According to PBEsol, the Mn₆Ge₂P(101̄0) surface in P6̄2m (thickness t = 16.4 Å) has a surface energy of 2.28 J/m2.
At the r²SCAN level, a (110) slab of Ag-Cu compound Ag₃Cu₂ in P4mm (thickness t = 8.1 Å) shows a surface energy of 1.17 J/m2.
According to PBEsol, a (010) slab of Ca-Pd-Sn compound Ca₃Pd₄Sn₂ in C2/m (thickness t = 4.5 Å) has a surface energy of 0.97 J/m2.
At the r²SCAN level, the (010) surface of Co3NiCu3 in Imm2 (3.5 Å film) shows a surface energy of 2.14 J/m2.
In experiments on Ni (Fm-3m), the mean surface energy is 1.86 J/m² (in ultra high vacuum or helium). According to vdW-DF2, the hcp Ni(101̄1) surface (thickness t = 3.7 Å) has a surface energy of 1.90 J/m2.
According to r²SCAN, a (110) slab of HfAlC₂ (hafnium aluminum carbide) in P4/mmm (thickness t = 13.5 Å) has a surface energy of 1.33 J/m2.
At the HSE06 level, a (112̄0) slab of LuBiO₂ (lutetium bismuth oxide) in R3̄m (thickness t = 6.8 Å) (remark: doubtful: it includes the strain energy of another functional's geometry) shows a surface energy of 0.94 J/m2.
According to r²SCAN, a (101) slab of Y₂Sc₄Sn₃O₂ (yttrium scandium tin oxide) in I4/mmm (thickness t = 8.5 Å) has a surface energy of 1.20 J/m2.
According to HISS, the RhAsS(010) surface in Pmn2₁ (thickness t = 9.4 Å) (remark: doubtful: it includes the strain energy of another functional's geometry) has a surface energy of 2.17 J/m2.
According to EAM (force field), a (112̄0) slab of Fe-Co-Pd compound FeCo₃Pd₂ in P3̄m1 (thickness t = 7.8 Å) has a surface energy of 1.88 J/m2.
According to r2SCAN+rVV10, a (001) slab of Co-Cu compound Co₂Cu₅ in C2/m (thickness t = 7.6 Å) has a surface energy of 2.94 J/m2.
According to r²SCAN, a (111) slab of Cu₃Si (copper silicide) in Pm3̄m (thickness t = 10.4 Å) has a surface energy of 1.21 J/m2.
According to LDA+SOC, the AuCu3-type UIr₃(111) surface (thickness t = 4.6 Å) has a surface energy of 2.52 J/m2.
According to PET-MAD-S 1.6 (machine-learned potential), a (001) slab of Sc-Pt-Ag compound ScPtAg in P4/nmm (thickness t = 8.7 Å) has a surface energy of 1.41 J/m2.
At the PBEsol level, a (112̄0) slab of Ba₂NiGe (barium nickel germanide) in R3m (thickness t = 4.3 Å) shows a surface energy of 0.58 J/m2.
At the PBEsol level, a (101̄1) slab of PtNi₂Ge₄ (platinum nickel germanide) in R3̄m (thickness t = 9.8 Å) shows a surface energy of 1.16 J/m2.